Calculated properties

r2SCAN+rVV10//rev-vdW-DF2 gives the reaction Si2Cl6* → 2 SiCl3* on Si-terminated Mo3Si(110) precovered with 3.0 N(CH3)2 per nm² (1.35 nm² cell) (remark: the same calculation in rev-vdW-DF2 missed its lab check on clean surfaces' barriers; the layer rearranges into a higher form than its reference, and a lower one may exist; no saddle was found on the path) an energy of the proposed path's top above the adsorbed reactant of 1.33 eV and an energy of the proposed path's top relative to the gas-phase reactant of 0.83 eV.

PBEsol gives wurtzite-type Zn0.67Mg0.33O containing 8.33 at.% substitutional sulfur on an anion basis (σ = 0, Zn32Mg16O44S4 SQS (one configuration), homogeneous P reversal, wurtzite → h-BN-like → inverted wurtzite) (remark: the same calculation in r2SCAN+rVV10 missed its lab check; real films switch at far lower fields) an intrinsic coercive field from the path's steepest slope (forward) of 15.3 MV/cm and an intrinsic coercive field from the path's steepest slope (backward) of 14.3 MV/cm.

PBEsol on HSE06 geometries gives a P_Si-P_Si pair in sinoite (disilicon dinitride oxide) (charge +1, spin 1/2, about C1 symmetry, nucleus: P with 1 O at 1.50 Å and 3 N at 1.66 Å, part of the defect, 3.44 Å from the atom with the most spin) (remark: this charge is never the stable one; the isotropic part lacks core polarization; in a test radical the isotropic part was over 25% off the all-electron value) an isotropic ³¹P hyperfine coupling a of 60.5 MHz and an axial ³¹P hyperfine coupling b (A∥ = a + 2b) of 10.1 MHz.

r2SCAN+rVV10 predicts that hydroxyl-terminated monoclinic ZrO2(-111) with 4.5 bridging OH/nm², loaded with 0.8 HCl/nm² (1.33 nm² surface cell) (remark: a rebuilt layer, which a real surface needn't reach) has a mean Bader charge (added H bonded to 1 O) of 0.65 e and a mean H-O bond length (added H bonded to 1 O) of 1.010 Å.

PBEsol ΔSCF on r2SCAN+rVV10 geometries gives a Hf atom (in C4H12HfN2; bonded to 2 N, and to 4 O of the surface) of the adsorbed product of the step Hf(NMe2)3* → Hf(NMe2)2* + NMe2* (earlier: Hf(NMe2)4 dissociates at its bond to NMe2) on bare (101) surface of anatase TiO2 (adsorbate coverage of 0.86 per nm²) (remark: its lab check passed, but had no case like this; its calibration, in a metal, may not carry over; the product may have lower forms; less sure for a transition metal in a compound) a core-level Hf 4f7/2 binding energy (from the vacuum level of the adsorbate-free surface, calibrated to one measured line) of 21.26 eV.

RPBE on r2SCAN+rVV10 geometries gives a shorted capacitor of polar (Pca21) HfO2 (001) between Ti-ended TiC(111) electrodes (8 cation planes thick, rock-salt TiC strained to fit the film, abrupt single-domain model, polarization counted from cubic fluorite) (remark: the same calculation in r2SCAN+rVV10 missed its lab check; includes any change in the interface's bonding) a change in the electron barrier on polarization switching (pointing away from the electrode minus toward it) of 0.50 eV.

PBEsol on r2SCAN geometries predicts that P substituting for Ta in amorphous Ta50Si20N30 (arithmetic mean over sites) (remark: not checked against measurements; a learned potential made the glass; some hops don't start from their lowest state; some hops differ from the host atom's; only 2 sites gave a value; sites were chosen for an easy hop of the host's atom) has a binding energy to a neighbouring Ta vacancy (positive if they attract) of 0.13 eV and an activation energy of the vacancy hop relative to Ta's own (barrier difference less binding) of -1.72 eV.

BEEF-vdW on rev-vdW-DF2 geometries gives an ordered monolayer of the carboxylic acid C7HF5O2 (R-COOH → RCOO* + ½ H2, R = pentafluorophenyl) on unmodified silver (111) (2-molecule cell, 3.47 molecules/nm²) (remark: not checked against measurements) a reaction energy per molecule (from the uncoated surface and the gas, negative if favourable) of -0.54 eV and a work function of the uncoated surface of 4.65 eV.

rev-vdW-DF2//r2SCAN+rVV10 gives the reaction H2(g) + CH3* → H* + CH4(g) (exchange with a surface group; the molecule's H atom bonds to the surface group's C atom, and the rest of the molecule stays on the surface) at a surface In atom on otherwise clean InAs(110) surface (adjacent As-H group, surface supercell of 1.57 nm²) (remark: not checked against measurements) an activation barrier (from the adsorbed state) of 1.26 eV, a transition-state energy (relative to the separated reactants) of 1.20 eV, a reverse barrier (from the adsorbed products) of 1.47 eV and an overall barrier (largest rise from any state to a later one, desorption included) of 1.26 eV.

HSE06-D3(BJ)//r2SCAN+rVV10 gives the etch step (*O)2SiF2 + Cl2(g) → (*O)SiClF2 + *OCl (Cl2 breaking the Si-O back bond) on low quartz SiO2(0001) with 9.7 F per square nanometre (1.44 nm² surface cell) (remark: r2SCAN+rVV10 missed its lab check on barriers; a lower path may exist) an activation barrier (from the adsorbed state) of 2.97 eV, a transition-state energy (relative to the separated reactants) of 2.77 eV, a reverse barrier of 0.81 eV and an overall barrier (largest rise from any state to a later one) of 2.97 eV.

RPBE//rev-vdW-DF2 gives the reaction NiCp(NO)(g) + SiCl4(g) + 5 H2(g) → NiSi(s) + CpH(g) + 4 HCl(g) + NH3(g) + H2O(g) (remark: this method missed its lab check, putting depositions too far uphill) an electronic reaction energy of -1.28 eV, a reaction free energy with each gas at 1 bar (200 °C) of -1.19 eV, a reaction free energy with each gas at 1 bar (300 °C) of -1.28 eV and a reaction free energy with each gas at 1 bar (400 °C) of -1.36 eV.

PBEsol predicts that TiAl (titanium aluminide) (space group P4/mmm) (L1_0 structure, uniaxial strain normal to (110), lateral lattice fixed) (remark: past the first instability in r2SCAN) has a true tensile stress (at 12% tensile strain) of 15.9 GPa, a true tensile stress (at 15% tensile strain) of 17.9 GPa, a true tensile stress (at 18% tensile strain) of 19.2 GPa, a true tensile stress (at 21% tensile strain) of 20.1 GPa, a true tensile stress (at 24% tensile strain) of 20.3 GPa and a true tensile stress (at 27% tensile strain) of 20.3 GPa.

DD-RSH-CAM predicts that Cr_i in orthorhombic germanium monoselenide (remark: a lower state may be missing; less sure for a partly filled d or f shell; this method missed its lab check) has a transition level above valence band (+1/-1) of 1.16 eV and a transition level below conduction band (+1/-1) of 0.15 eV.

rev-vdW-DF2 gives the loss of one H atom from adsorbed (CH3)3CNH2 to the Mo(110) surface, leaving CH3C(CH2)(CH3)NH2* and H*, at a chlorine precoverage of 8.0 atoms per nm² (surface cell area 1.12 nm²) (remark: the barrier may be too high, as the path starts above the reactants' lowest state) a C-H distance in the transition state (breaking bond) of 1.61 Å, a magnitude of the transition state's imaginary frequency (rigid slab) of 941 cm-1, a net Bader charge on the adsorbate in the transition state of -0.30 e and a zero-point correction to the forward barrier of -0.14 eV.

HSE06 on r2SCAN+rVV10 geometries predicts that HfO2:In (Pca2₁, 6.25% cation-site substitution, 1.56% of O sites vacant for charge balance) (epitaxially strained to the (001) plane of the polar phase at 0% biaxial strain, in its own lowest-energy orientation, single Hf30In2O63 SQS) (remark: not checked against measurements) has a highest filled level relative to the polar Pca21 film's (aligned at the anions) of 0.00 eV and a lowest empty level relative to the polar Pca21 film's (aligned at the anions) of 0.00 eV.

RPA@PBEsol//r2SCAN+rVV10 gives the reaction H2O(g) → O(surface) + H2(g) on Ge(100)-(2×1), with one H on each dimer atom, after adsorbing 0.8 O per nm² (1.28 nm² cell) (remark: r2SCAN+rVV10 missed its lab check on metals) a mean reaction energy (from zero up to this coverage) of 0.00 eV.

HSEsol gives a Sc_Hf-F_O pair in HfZrO4 (HZO) (space group Pc) (ordered alloy, lowest-energy configuration for each charge state) (remark: its two charges lie on unlike sites or axes; not checked against measurements) a transition level above valence band (-1/-2) of 5.48 eV, a pressure coefficient of the transition level's height above the valence band (-1/-2) of 15 meV/GPa and a pressure coefficient of the transition level's depth below the conduction band (-1/-2) of -1 meV/GPa.

HSE06 gives Ir_i in 4H-silicon carbide (space group P6_3mc) (4H polytype, charge +2, spin 1/2, about Cs symmetry, nucleus: Si with 4 C at 1.85 to 1.94 Å, 2.68 Å from the atom with the most spin) (remark: this charge is never the stable one; sensitive to the k-mesh; the isotropic part lacks core polarization) an isotropic ²⁹Si hyperfine coupling a of -25.2 MHz and an axial ²⁹Si hyperfine coupling b (A∥ = a + 2b) of -1.42 MHz.

HSE06 predicts that F on O's site next to Ga on Al's site in alpha-Al2O3 (space group R-3c) (charge 0, spin 1/2, about C1 symmetry, nucleus: O with 3 Al at 1.82 to 1.92 Å and 1 Ga at 1.94 Å, 1.94 Å from the atom with the most spin) (remark: this charge is never the stable one) has an isotropic ¹⁷O hyperfine coupling a of -119 MHz, an axial ¹⁷O hyperfine coupling b (A∥ = a + 2b) of -14.5 MHz, a quadrupole coupling eQVzz/h of ¹⁷O of 2.06 MHz, a field-gradient asymmetry η of 0.82, a net spin on the atom (in its Voronoi cell) of 0.093 electrons and a net s spin on the atom (in its PAW sphere) of 0.013 electrons.

transition-state theory with Eckart tunneling on ωB97M-V//ωB97X-D3(BJ) predicts that the gas-phase ligand exchange Pt(CH3)2(cod) + SiCl4 → Pt(CH3)(cod)Cl + SiCl3CH3 (cod: 1,5-cyclooctadiene) (remark: not checked against measurements; part of the path wasn't followed, so the barrier may be higher) has a log10 of the rate constant in cm³ molecule⁻¹ s⁻¹ (100 °C, high-pressure limit) of -32.8, a log10 of the rate constant in cm³ molecule⁻¹ s⁻¹ (200 °C, high-pressure limit) of -29.2, a log10 of the rate constant in cm³ molecule⁻¹ s⁻¹ (300 °C, high-pressure limit) of -26.9 and a log10 of the rate constant in cm³ molecule⁻¹ s⁻¹ (400 °C, high-pressure limit) of -25.2.

LAK on r2SCAN geometries gives a Zn atom (bonded to 4 O; 2.37 Å from the defect) at interstitial H (charge -1; as a hydroxyl; nearest metals Zn at 2.4 Å, Zn at 2.5 Å, In at 2.7 Å, In at 2.8 Å and In at 3.0 Å) in amorphous In-Zn oxide (In:Zn = 2:1) (remark: such values missed their lab check; a learned potential made the glass; metals trap two of the electrons, and in HSE06 such forms are almost never as stable as charge +1; includes a lasting rearrangement of the glass) a quadrupole coupling C_Q of ⁶⁷Zn of 21.5 MHz.

LC-ωPBE-D3(BJ)/SMD//B3LYP-D4 gives the aqueous oxidation of the Si-H bond of SiH(GeH3)2-H (a cluster model of SiGe) by H2SO5 (3 further explicit waters, etchant at 1 mol/L, its parts already together, one-step oxidation) (remark: this method missed its lab check) a Gibbs energy of the reactant complex relative to the separated reactants (25 °C) of 30.0 kJ/mol, a Gibbs energy of the transition state relative to the separated reactants (Si-O forms, H-O forms, Si-H breaks, O-O breaks and H transfer, 25 °C) of 152.2 kJ/mol and a Gibbs energy of the product complex relative to the separated reactants (25 °C) of -404.8 kJ/mol.

harmonic transition-state theory on optB88-vdW//rev-vdW-DF2 predicts that the surface reaction NiCl2* + Zn* ⟶ NiCl* + ZnCl* on the Ni(111) slab (remark: the same calculation in rev-vdW-DF2 missed its lab check on barriers; close to its periodic image, so may depend on the cell's size) has a log10 of the forward rate constant in s⁻¹ (200 °C, per site at unit coverages) of 7.9, a log10 of the forward rate constant in s⁻¹ (300 °C, per site at unit coverages) of 8.8, a log10 of the forward rate constant in s⁻¹ (400 °C, per site at unit coverages) of 9.4 and a log10 of the backward rate constant in s⁻¹ (300 °C, per site at unit coverages) of 11.0.

RPBE on r2SCAN+rVV10 geometries gives the W/o-HfO2/W stack in short circuit ((001)-oriented Pca2_1 film, (110)-oriented metal) (8 cation planes thick, bcc W strained to fit the film, abrupt single-domain model, polarization counted from cubic fluorite, with 1 O added for each outermost cation at its top interface, polarized toward the top interface) (remark: not checked against measurements) a shift of the top interface's electron barrier from the stoichiometric interface's of -0.53 eV.